Computed values

| crystal | space group | case | method | remark | work function [eV] |
|---|---|---|---|---|---|
| Zr2Co2Au | P4/mbm | (100) surface, 6.9-Å-thick slab | r2SCAN | - | 3.56 |
| MnPd4Cu4 | - | (110) film, about 11 Å thick (on the ordered crystal's own axes), with Zn for the outermost Cu | HSE06 | - | 4.60 |
| Au2GeSb | R-3m | (11-20) surface, 4.0 Å film | LDA | doubtful | 4.65 |
| Pt8Ag | P-31m | (0001) surface, 13.6-Å-thick slab | rVV10 | - | 5.89 |
| Hf4TiN5 | I4/m | (110) surface, 10.0-Å-thick slab | r2SCAN+D3(BJ) | - | 2.72 |
| NbWS4 | Cm | sheet, thickness of 2 layers | r2SCAN+D3(BJ) | - | 6.09 |
| Fe3Ir | R-3m | (0001) surface, 3.4-Å-thick slab | r2SCAN | - | 4.01 |
| TiV2Ru | F-43m | (110) surface, 4.2-Å-thick slab | LDA | - | 4.13 |
| Ti2Ge | I4/mmm | (001) surface, 14.3-Å-thick slab | HISS | - | 3.69 |
| Ta8Ru | I4/mmm | (100) surface, 9.7 Å film | PBEsol | - | 4.02 |
| KNaTeBr6 | P312 | (11-20) surface, 3.7-Å-thick slab | EV93 | - | 5.88 |
| HfAgCuIn | - | (110) film, about 14 Å thick, with Pd for the outermost Ag | HSE06 | - | 4.42 |
| Hf2PdAu3 | P4mm | (110) surface, 4.9-Å-thick slab | HSE06 | - | 4.50 |
| Mg2Pd2In3 | C2/m | (100) surface, 9.1 Å film | HSE06 | - | 3.92 |
| TiCoP | Pnma | (001) surface, 13.5-Å-thick slab | PBEsol | - | 3.78 |
| Mg7Sn | I4/mmm | (100) surface, 6.7-Å-thick slab | BEEF-vdW | - | 3.82 |
| PtSi | - | (110) film, about 8 Å thick, with Al for the outermost Si | HSE06 | - | 4.42 |
| Yb5Si3 | P6_3/mcm | (10-11) surface, 11.9-Å-thick slab | HISS | - | 2.64 |
| Ca3PdIn3Sn2 | P-62m | (10-10) surface, 6.5-Å-thick slab | PBEsol | - | 3.71 |
| Ta4Au | - | (001) film, about 11 Å thick ({110} on the underlying cubic axes), with Mo for the outermost Ta | PBEsol | - | 4.50 |
| BaCaNi4Ge2 | P-6m2 | (11-20) surface, 6.1-Å-thick slab | HSE12s | - | 3.04 |
| SrNi2Ga2 | P4/nmm | (100) surface, 4.2-Å-thick slab | OFR2 | - | 2.36 |
| La2NiAu2 | C2/m | (001) surface, 10.5-Å-thick slab | WC | - | 2.42 |
| UPt | R-3m | (11-20) surface, 5.7-Å-thick slab | PBEsol | - | 3.66 |
| Hf2Te3 | P21/m | (100) surface, 13.9 Å film | LDA | - | 4.52 |
| MgCuP | P-62m | (10-10) surface, 21.7-Å-thick slab | BEEF-vdW | doubtful | 3.28 |
| NiSn | - | (11-20) film, about 14 Å thick, with Ge for the outermost Sn | HSE06 | - | 4.52 |
| LaRhSb2 | - | (100) film, thickness t ≈ 13 Å (ordered-cell indices) | r2SCAN | - | 3.66 |
| Cu5Al | - | (10-10) film, ~8 Å slab cut parallel to the {11-20} planes of the hexagonal parent structure | r2SCAN | - | 4.54 |
| Pt2Au | - | (0001) film, roughly 14 Å in thickness, corresponding to a {111} face of the cubic parent | r2SCAN | - | 5.91 |
| Hf3Zr2S9Te | - | Bi substituting for S (site 3 of 9) in a sheet, 1 in 18 | HLE17 | doubtful | 6.43 |
| MgMnPd6 | I4mm | (100) surface, 9.7 Å film | AM05 | - | 4.52 |